First-principles data

A free-standing 0.73 nm thick (100) film of PtAl [P213] (6 atomic layers, both faces Al/Pt-terminated and cut 0.92 Å above the next Al/Pt layer, 300 K, current along the less conductive in-plane <100> axis) was studied in PBEsol on rescaled r2SCAN geometries (remark: not checked against measurements), where its ballistic conductance per width G/W at -0.2 eV relative to the Fermi level equals 4.12 G₀/nm, its ballistic conductance per width G/W at -0.1 eV relative to the Fermi level equals 4.15 G₀/nm, its ballistic conductance per width G/W at +0.1 eV relative to the Fermi level equals 4.80 G₀/nm and its ballistic conductance per width G/W at +0.2 eV relative to the Fermi level equals 5.02 G₀/nm.
the In_Sc defect 2.6 Å beneath the Al/Sc-terminated (111) surface of Al3Sc (In relaxes off the site) was studied in rev-vdW-DF2, where its In height above the topmost atoms of the clean surface equals -1.77 angstrom, its In offset from the lattice site equals 0.81 angstrom, its distance between In and the closest Al atom equals 2.86 angstrom, its Bader net atomic charge Q(In) equals -0.42 e and its maximum atomic displacement d_max in the host equals 0.51 angstrom.
An O atom (bonded to 1 Ga and 3 Zn; 3.15 Å from the defect) at an O vacancy holding one H (charge -1; as H on metal; the missing O was bonded to 1 In, 1 Ga and 1 Zn; nearest metals Ga at 1.9 Å, Zn at 1.9 Å, In at 2.2 Å, In at 3.5 Å and Ga at 3.5 Å) in amorphous In-Ga-Zn oxide (In:Ga:Zn = 2:1:2) was studied in HSE06 on r2SCAN geometries (remark: such values missed their lab check; a learned potential made the glass; it may ionize in a larger cell; metals trap two of the electrons, and in HSE06 such forms are almost never as stable as charge +1), where its NQCC C_Q for ¹⁷O equals 1.08 MHz.
interstitial H in amorphous In-Ga-Zn oxide (In:Ga:Zn = 1:3:2) (charge -1, as a hydroxyl whose O is bonded to Ga at 2.05 Å, Zn at 2.09 Å, Zn at 2.30 Å, with the next O 2.22 Å from H) was studied in DFT (r2SCAN) (remark: a learned potential made the glass; this method's wavenumbers just missed their lab check), where its harmonic O–H bond-stretching wavenumber equals 3637 cm⁻¹, its bond length d(O-H) equals 0.971 angstrom and its Bader atomic charge of H equals 0.57 e.
Within DD-r2SCAN, germanium on the nitrogen site in β-silicon nitride [P6_3/m, #176] (on the N site with 3 Si neighbours at a mean 1.73 Å, net spin 0 μB at charge +1 and 1 μB at charge 0) (remark: one charge is never the lowest (negative U)) is found to have a (1+/0) CTL above the VBM of 3.93 eV and a (1+/0) CTL below the CBM of 3.02 eV.
An In atom (bonded to 5 O; 2.88 Å from the defect) at an O vacancy (charge +2; the missing O was bonded to 3 In and 1 Zn; nearest metals In at 2.1 Å, Zn at 2.2 Å, In at 2.4 Å, In at 2.9 Å and Ga at 3.0 Å) in am-InGaZnO4 was studied in LAK on r2SCAN geometries (remark: such values missed their lab check, which had only other elements; a learned potential made the glass), where its ¹¹⁵In quadrupolar coupling constant C_Q equals -285 MHz.
Within r2SCAN with semicore states, an In atom (bonded to 6 O at 2.10 to 2.31 Å) in am-In2O3 (defect-free, quenched sample 4) (remark: such values missed their lab check, which had only other elements; a learned potential made the glass) is found to have a ¹¹⁵In quadrupolar coupling constant C_Q of 169 MHz.
Within DFT (r2SCAN), a Ga atom (bonded to 4 O at 1.83 to 1.91 Å) in amorphous Ga-Zn mixed oxide with a molar Ga-to-Zn ratio of 2:1 (defect-free, quenched sample 1) (remark: such values missed their lab check; a learned potential made the glass) is found to have a ⁷¹Ga C_Q of -9.5 MHz and an electric field gradient asymmetry parameter of 0.61.
HCHO(ads) → CH2(ads) + O(ads) on the Rh(211) surface was studied in harmonic transition-state theory on optB88-vdW//rev-vdW-DF2 (remark: the same calculation in rev-vdW-DF2 missed its lab check on barriers), where its log10 of the forward rate constant in s⁻¹ at 200 °C equals 2.5, its log10 of the forward rate constant in s⁻¹ at 300 °C equals 4.3, its log10 of the forward rate constant in s⁻¹ at 400 °C equals 5.5, its 300 °C reverse rate constant per site at unit coverages, log10(k/s⁻¹) equals 1.4 and its log10 of the reactive sticking probability at 300 °C equals -0.4.
Al(CH3CH(CH2)CH3)3Br* decomposition to Al(CH3CH(CH2)CH3)3* + Br* on the Al termination of Al3Ti(110) was studied in r2SCAN+rVV10//rev-vdW-DF2 (remark: this method puts whole depositions too far uphill), where its reaction energy E_rxn, non-interacting separate adsorbates equals -0.05 eV.
SiBr4* → SiBr3* + Br* on the Si-terminated (10-11) surface of hexagonal MoSi2 was studied in optB88-vdW//rev-vdW-DF2 (remark: the same calculation in rev-vdW-DF2 missed its lab check; the surface itself rearranges), where its ETS − EIS, with the adsorbed reactant as initial state equals 0.55 eV and its ETS − E(gas-phase reactant) equals -0.11 eV.
Within optB88-vdW//rev-vdW-DF2, the reaction Mo(PhEt)* + O* → Mo* + cyclo[C(CH2CH3)(O)CHCHCHCHCH]* on Mo(110) (PhEt: ethylbenzene) (remark: the same calculation in rev-vdW-DF2 missed its lab check; the saddle is only one stage's, and another may be higher; the barrier may be far too high, as the path may not begin at the reactant's lowest pose; DFT didn't follow the whole path) is found to have a transition-state energy relative to the separately adsorbed reactants of 2.85 eV.
the Cu/H/Cu sandwich with fcc (111) leads and an H coverage of 3 atoms/nm² (listed from the bottom up, close-packed rows parallel, the two leads aligned) was studied in RPBE (remark: the same calculation in r2SCAN missed its lab check; an idealized interface), where its separation energy per unit area at the weakest plane equals 1.95 J/m².
wurtzite AlN with Sc on 12.5% of the cation sites (stress-free, one quasi-random Al42Sc6N48 cell, single domain) was studied in DFT (r2SCAN), where its elastic constant C11 equals 364 GPa, its elastic constant C12 equals 142 GPa, its elastic constant C13 equals 119 GPa, its elastic constant C33 equals 309 GPa and its elastic constant C44 equals 113 GPa.
Within PBEsol on HSE06 geometries, the model's 48 Hf atoms bonded to seven O in the orthorhombic HfO2 in a stack of (100)-oriented orthorhombic HfO2 on amorphous Al2O3 (remark: atoms' shifts narrowly missed their lab check; one small model of the interface; the frozen core made Hf's shifts 21% too large in test molecules) is found to have a mean initial-state Hf 4f binding-energy shift (relative to the mean line inside the orthorhombic HfO2) of -0.03 eV, a lowest initial-state Hf 4f binding-energy shift (relative to the mean line inside the orthorhombic HfO2) of -0.56 eV and a highest initial-state Hf 4f binding-energy shift (relative to the mean line inside the orthorhombic HfO2) of 0.48 eV.
Within r2SCAN with half a core hole, an O atom (neighbours Ga at 1.86 Å (which has 5 O), Ga at 1.88 Å (6 O), In at 2.07 Å (4 O); 3.52 Å from the defect) at an O vacancy (charge 0; the missing O was bonded to 1 In and 3 Ga; nearest metals In at 1.5 Å, Ga at 1.6 Å, Ga at 2.7 Å, Ga at 2.7 Å and Ga at 3.1 Å) in amorphous In-Ga oxide (In:Ga = 1:1) (remark: such values missed their lab check; a learned potential made the glass; includes a lasting rearrangement of the glass) is found to have an O K-edge XANES onset shift (same atom, with defect minus without) of 0.10 eV and a shift of the intensity-weighted mean energy of the O K-edge absorption vs. the same atom with the defect absent of 0.08 eV.
Zr(NEtMe)4 adsorbed on Si0.5Ge0.5(100)-(2×1), with one H on each dimer atom (coverage 0.41 per nm², intact) was studied in RPBE-D3//r2SCAN+rVV10 (remark: not checked against measurements; one random arrangement of the alloy), where its binding energy to the surface (negative if bound) equals -0.69 eV.
Within DFT (r2SCAN), a Zn atom (neighbours O at 1.93, 1.98, 2.02 and 2.07 Å; nearest metal Zn at 2.77 Å; 5.26 Å from the defect) at an O vacancy (charge +1; the missing O was bonded to 4 Zn; nearest metals Zn at 1.7 Å, Zn at 1.9 Å, Zn at 2.1 Å, Zn at 2.5 Å and Zn at 3.4 Å) in amorphous Ga-Zn oxide (Ga:Zn = 1:5) (remark: a learned potential made the glass; this form is never the stable one in HSE06) is found to have a s-projected atomic spin population (PAW sphere) of 0.001 electrons, an α minus β p-electron population in the atom's PAW sphere of 0.002 electrons and a d-orbital spin population in the atom's PAW sphere of 0.002 electrons.
LaOs2Si2 [I4/mmm] (averaged over orientations, single crystal with fully diffuse surfaces) was studied in PBEsol + a Boltzmann size-effect model (remark: not checked against measurements; its bulk resistivity comes from a calculation that missed its lab check), where its line resistivity at 295 K (5 nm CD, aspect ratio 1) equals 52.2 uOhm cm, its line resistivity at 295 K (10 nm CD, aspect ratio 1) equals 35.5 uOhm cm, its line resistivity at 295 K (20 nm CD, aspect ratio 1) equals 27.1 uOhm cm and its line resistivity at 295 K (50 nm CD, aspect ratio 1) equals 22.3 uOhm cm.
the gas-phase dissociative ionization e⁻ + InCl(OEt) → In(OEt) + Cl⁺ + 2 e⁻ was studied in CCSD(T)//ωB97X-D3(BJ) (remark: not checked against measurements), where its 0 K thermochemical limit for the reaction equals 14.84 eV.
Within binary-encounter-Bethe (BEB) theory on Hartree-Fock orbitals with an ωB97M-V threshold, gaseous V(O)H3 (name: trihydridooxovanadium) (remark: not checked against measurements; Hartree-Fock's electronic state may differ from DFT's) is found to have an electron collisional ionisation rate coefficient in a Maxwellian plasma with kT_e = 2 eV of 7.7e-17 m³/s, an electron collisional ionisation rate coefficient in a Maxwellian plasma with kT_e = 3 eV of 8.5e-16 m³/s, an electron collisional ionisation rate coefficient in a Maxwellian plasma with kT_e = 5 eV of 6.7e-15 m³/s and an electron collisional ionisation rate coefficient in a Maxwellian plasma with kT_e = 10 eV of 3.9e-14 m³/s.
layered hexagonal (held flat) GaN with Mg on 25% of the cation sites and Si on 25% of the cation sites (stress-free, one quasi-random Ga24Mg12Si12N48 cell) was studied in DFT (r2SCAN) (remark: not checked against measurements), where its energy relative to the wurtzite phase equals 414.8 meV per formula unit.
the rupture of the Si–N linkage of Si(NHSiH3)(OH)2–NHSiH3 (a molecular model of silicon nitride) on reaction with the F⁻ ion in water (3 further explicit waters, etchant at 1 mol/L, associative path) was studied in ωB97M-V/SMD//B3LYP-D4 (remark: this method missed its lab check), where its electronic energy of the exit-channel complex relative to the separated-reactant asymptote equals -66.4 kJ mol⁻¹.
Within scalar-relativistic LDA, an isolated neutral B–Sr atom pair (lowest electronic state found, classical scattering by the repulsive part of the potential, by centre-of-mass energy) (remark: not checked against measurements) is found to have an elastic momentum-transfer cross section Qm at 100 eV of 2.48 Å², an elastic momentum-transfer cross section Qm at 300 eV of 1.35 Å², an elastic momentum-transfer cross section Qm at 1000 eV of 0.588 Å² and an elastic momentum-transfer cross section Qm at 3000 eV of 0.241 Å².